r2SCAN with HSE06 band edges predicts that La on Ba's site in Ba6Sc2Al4O15 (P2/c) (site 4g at 0.5 0.25 0.58) has a trap depth Ec − Et (0/+1) of 0.62 eV.
r2SCAN + spin-orbit coupling gives V4CrMn5 (P4/mmm) an orbital moment of Cr for c-axis magnetisation of -0.015 μ_B and a chromium orbital moment m_orb for S ∥ a of -0.015 μ_B.
r2SCAN + spin-orbit coupling predicts that Cu2HfSeS2 (C2/m) (remark: The undoped crystal's own electrons and holes change the coefficient by 10 μV/K or more up to 10¹⁹ per cm³ at 900 K, and the second set's often at heavier doping and lower temperature too. Those values hang on the gap, and on giving electrons and holes the same relaxation time. r2SCAN usually makes a gap too narrow) has an intrinsic thermopower along the second most conductive direction at 900 K of -98 uV/K, a S (undoped, third-best conducting axis, 600 K) of 146 uV/K and a S (undoped, third-best conducting axis, 900 K) of 130 uV/K.
r2SCAN meta-GGA predicts that Ba3Y2OsO9 (P-3m1) has a Curie point of 95 K.